Computed values

According to HSE06, H at an interstitial site in YSc3Se6 (No. 11) has a (0/1+) charge transition level above the VBM of 1.14 eV and a (0/1+) charge transition level below the CBM of 0.03 eV.

According to r2SCAN with HSE06 band edges, a Be-on-B substitution in α-lanthanum metaborate (4e Wyckoff site, (x, y, z) = (0, 0.78, 0.25)) (remark: further charges may be stable) has a (1-/0) charge transition level above the VBM of 1.30 eV and a (1-/0) charge transition level below the CBM of 6.09 eV.

At the r2SCAN+rVV10 with HSE06 band edges level, a S-on-Se substitution in AlSiSe3 (No. 162) shows a (2-/0) charge transition level above the VBM of 2.21 eV and a (2-/0) charge transition level below the CBM of 0.30 eV.

At the HSE06 level, the Ta-vacancy pair (Ta_Hf–Va_O) in hafnium zirconate (No. 7) (ordered alloy) (remark: some electrons of Ta_Hf–v_O(-5) may be the host's own; Ta_Hf–v_O(-5) may not be converged) shows a (5-/3-) charge transition level above the VBM of 5.52 eV and a (5-/3-) charge transition level below the CBM of 0.07 eV.

At the r2SCAN with HSE06 band edges level, H at an interstitial site in CaTa2O(P4O13)(P2O7) (No. 12) (remark: further charges may be stable) shows a (0/1+) charge transition level above the VBM of 3.82 eV and a (0/1+) charge transition level below the CBM of 1.00 eV.

At the HSE06 level, a Li-on-Zn substitution in BeZnGe2As4 (No. 121) shows a (1-/0) charge transition level above the VBM of 0.02 eV and a (1-/0) charge transition level below the CBM of 0.44 eV.

At the HSE06 level, a Sn-on-As substitution in Sr3As4 (No. 43) (on the 16b lattice site at 0.09, 0.5, 0.0) shows a (0/1+) charge transition level above the VBM of 0.07 eV, a (0/1+) charge transition level below the CBM of 1.07 eV, a (1-/0) charge transition level above the VBM of 0.60 eV and a (1-/0) charge transition level below the CBM of 0.54 eV.

At the r2SCAN with HSE06 band edges level, a vacant Nb site in stibiocolumbite (NbSbO4) (remark: further charges may be stable) shows a (1-/3+) charge transition level above the VBM of 1.10 eV, a (1-/3+) charge transition level below the CBM of 2.63 eV, a (3-/1-) charge transition level above the VBM of 1.10 eV, a (3-/1-) charge transition level below the CBM of 2.63 eV, a (5-/3-) charge transition level above the VBM of 1.55 eV and a (5-/3-) charge transition level below the CBM of 2.18 eV.

At the DD-RSH-CAM level, a S-on-P substitution in AlSiP (No. 156) (Wyck. 1b, frac. coords. 1/3 2/3 0.09) shows a (0/1+) charge transition level above the VBM of 1.68 eV and a (0/1+) charge transition level below the CBM of 0.04 eV.

According to HSE06, a Cl-on-S substitution in YPS (No. 62) (on the 4c site with fractional coordinates (0.49, 0.25, 0.69)) has a (0/1+) charge transition level above the VBM of 0.89 eV and a (0/1+) charge transition level below the CBM of 0.01 eV.

At the r2SCAN with HSE06 band edges level, Ga vacancy in ScGa7N8 (Cm) (site 4b at 0.34 0.25 0.17) (remark: further charges may be stable) shows a (0/3+) charge transition level above the VBM of 1.22 eV, a (0/3+) charge transition level below the CBM of 2.17 eV, a (1-/0) charge transition level above the VBM of 1.61 eV, a (1-/0) charge transition level below the CBM of 1.77 eV, a (2-/1-) charge transition level above the VBM of 1.96 eV and a (2-/1-) charge transition level below the CBM of 1.43 eV.

At the HSE06 level, the C-F pair (C_O–F_O) in monoclinic hafnium(IV) oxide (No. 14) (remark: at or just beyond a band edge in HSE06) shows a (2-/1-) charge transition level above the VBM of 5.80 eV and a (2-/1-) charge transition level below the CBM of -0.11 eV.